[r²SCAN+rVV10] RbNa2Th6Mg8P8N6H in #160: mean atomic volume = 20.1 A^3/atom
[r2SCAN] PrCuS2(111) surface in #14: specific surface energy = 0.62 J m⁻²
[the RPA on formation and cohesion (on r²SCAN's orbitals)] La2N3H3 in P-1: ACFDT-RPA formation energy = -0.82 eV per atom
[r2SCAN] Zr36Ni11N12Po in Pmm2: calculated density = 7.26 g/cm³, energy relative to competing phases = 26 meV per atom, cohesion energy = 6.29 eV per atom, DOS at EF = 0.55 per eV per atom
[r2SCAN] LaIrIn in P-62m, (11-21) surface (remark: on the IrIn side of (11−21), nearest to Ir): E_ads(dissociated CH4, adjacent fragments, r2SCAN) = 0.12 eV
[r2SCAN] Rh2Pt2AlGe3 in #6: formation energy = -0.65 eV per atom
[r2SCAN] LiMg9Zr10N20 in #82: calculated density = 5.15 g/cm³, energy relative to competing phases = 32 meV per atom, cohesion energy = 5.80 eV per atom, DOS at EF = 0.17 per eV per atom
[r2SCAN] Ti2Nb3S2 in #139: theoretical band gap = 0.00 eV
[HSE06] Al(NH3)(NH2)F2 in Pc: theoretical smallest valence-to-conduction band separation at the same k-point = 6.91 eV
[r2SCAN] MgGaAl2(113) surface in #123: work function = 3.96 eV
[r2SCAN] Mn3Fe9Co in #1: net magnetization = 2.20 μB per atom
[r2SCAN] W7Re2B4C7 in #156: calculated density = 14.81 g/cm³, energy relative to competing phases = 12 meV per atom, cohesion energy = 7.70 eV per atom, DOS at EF = 0.16 per eV per atom